Y7Ir2Se2 (Imm2) by r2SCAN meta-GGA → N(EF) 0.54 per eV per atom
VMo2 (I4/mmm) by r2SCAN meta-GGA → N(EF) 0.48 per eV per atom
MnPd3Ag (P2_1/m) by r2SCAN meta-GGA → N(EF) 0.33 per eV per atom
Ba4Cu6F19 (I23) by r2SCAN+U → N(EF) 0.24 per eV per atom
CoGe2 (C2/m) by r2SCAN meta-GGA → N(EF) 0.50 per eV per atom
Ti4MoNi3 (Pmmm) by r2SCAN meta-GGA → N(EF) 0.94 per eV per atom
PdIrTe4 (P2/m) by r2SCAN+rVV10 → N(EF) 0.33 per eV per atom
BaAlSn (P-6m2) by r2SCAN meta-GGA → N(EF) 0.45 per eV per atom